Nb2CSn MAX phase in P63/mmc
functional: DFT-r2SCAN
remark: without LO-TO splitting
highest phonon wavenumber at q = 0 (without LO–TO splitting): 621 cm^-1

Au3PdCu4Sn4 in Amm2
functional: rSCAN
V/N: 18 Å³/atom